Calculated properties

gaseous Co(C2Me2)(CO)(NO), name: (2-butyne)(carbonyl)(nitrosyl)cobalt
functional: PBE0-D3(BJ)//ωB97X-D3(BJ)
remark: not checked against measurements; the double hybrid and the other functionals disagree
vertical electron affinity: 0.41 eV
adiabatic electron affinity: 0.64 eV

gaseous NiF(acac), name: (acetylacetonato)fluoronickel
functional: ωB97M-V//ωB97X-D3(BJ)
remark: not checked against measurements; the double hybrid and the other functionals disagree
vertical electron affinity: 1.00 eV

gaseous MnCl(CO)5, name: pentacarbonylchloromanganese
functional: B2GP-PLYP-D3(BJ)//ωB97X-D3(BJ)
remark: not checked against measurements; the double hybrid and the other functionals disagree; spin-contaminated
vertical electron affinity: -0.51 eV

gaseous NbO, name: niobium monoxide
functional: B2GP-PLYP-D3(BJ)//ωB97X-D3(BJ)
remark: not checked against measurements; spin-contaminated
vertical electron affinity: 0.99 eV
adiabatic electron affinity: 1.02 eV
anion vertical detachment energy: 1.02 eV

gaseous B2Cl4, name: diboron tetrachloride
functional: r²SCAN-D4//ωB97X-D3(BJ)
remark: not checked against measurements
vertical electron affinity: 0.45 eV
anion vertical detachment energy: 2.37 eV

gaseous Fe(O2CH)2, name: bis(formato)iron
functional: PBE0-D3(BJ)//ωB97X-D3(BJ)
remark: not checked against measurements; the double hybrid and the other functionals disagree
vertical electron affinity: 0.46 eV

gaseous BHI, name: hydridoiodoboron
functional: ωB97M-V//ωB97X-D3(BJ)
remark: not checked against measurements; spin-contaminated
vertical electron affinity: 0.54 eV

gaseous SiFBr, name: bromofluorosilylene
functional: CCSD(T)//ωB97X-D3(BJ)
remark: not checked against measurements
vertical electron affinity: 0.67 eV
adiabatic electron affinity: 0.92 eV
anion vertical detachment energy: 1.15 eV

gaseous InClI, name: chloroiodoindium
functional: B2GP-PLYP-D3(BJ)//ωB97X-D3(BJ)
remark: not checked against measurements; probably a little low, as the bonds to iodine come out too short
vertical electron affinity: 2.66 eV
anion vertical detachment energy: 3.57 eV

gaseous NbI2, name: niobium diiodide
functional: PBE0-D3(BJ)//ωB97X-D3(BJ)
remark: not checked against measurements; probably a little low, as the bonds to iodine come out too short
vertical electron affinity: 1.81 eV
anion vertical detachment energy: 2.10 eV

gaseous GaMeI2, name: diiodo(methyl)gallium
functional: CCSD(T)//ωB97X-D3(BJ)
remark: not checked against measurements; probably a little low, as the bonds to iodine come out too short
vertical electron affinity: 0.11 eV
anion vertical detachment energy: 2.39 eV

gaseous ZrI2, name: zirconium diiodide
functional: B2GP-PLYP-D3(BJ)//ωB97X-D3(BJ)
remark: not checked against measurements; probably a little low, as the bonds to iodine come out too short
vertical electron affinity: 1.46 eV